Calculated properties

* orthorhombic ordered Rb0.5K0.5PtO2 in No. 38: HSE06 hybrid DFT density of states within about 0.2 eV of the Fermi level 0.278 states/eV per atom
* Y3Co2 in P-3m1: r2SCAN meta-GGA density of states within about 0.2 eV of the Fermi level 0.652 states/eV per atom
* tetragonal AlGaZn2Ca in No. 119, (100)-oriented surface, film thickness 8.1 Å: DFT (PBEsol) (remark: doubtful) density of states within about 0.2 eV of the Fermi level 0.419 states/eV per atom
* YCu4 in I4/mmm, (001) surface, 6.7 Å film: DFT (PBEsol) density of states within about 0.2 eV of the Fermi level 0.426 states/eV per atom
* tetragonal CoRuScP2 in No. 119, (100)-oriented surface, film thickness 7.6 Å: HSE06 hybrid DFT density of states within about 0.2 eV of the Fermi level 0.390 states/eV per atom
* tetragonal La5Ca in No. 123: HSE06 hybrid DFT density of states within about 0.2 eV of the Fermi level 1.239 states/eV per atom
* hexagonal Ti4SiC2As in No. 187, (11-20)-oriented surface, film thickness 4.6 Å: vdW-DF3-opt1 density of states within about 0.2 eV of the Fermi level 0.551 states/eV per atom
* tetragonal Cu8Co in No. 139, (001)-oriented surface, film thickness 3.6 Å: r²SCAN+rVV10 (remark: doubtful) density of states within about 0.2 eV of the Fermi level 0.396 states/eV per atom
* BaIrIn2 in Cmcm, (110) surface, 8.2 Å film: HSE06 hybrid DFT density of states within about 0.2 eV of the Fermi level 0.636 states/eV per atom
* tetragonal Cu2Ni5Ti in No. 139, (100)-oriented surface, film thickness 7.2 Å: HSE06 hybrid DFT density of states within about 0.2 eV of the Fermi level 0.260 states/eV per atom
* Pd4As in P-421c: TM density of states within about 0.2 eV of the Fermi level 0.591 states/eV per atom
* orthorhombic CuSn3O4 in No. 38, two-dimensional crystal, 1 ML: r²SCAN+rVV10 density of states within about 0.2 eV of the Fermi level 0.091 states/eV per atom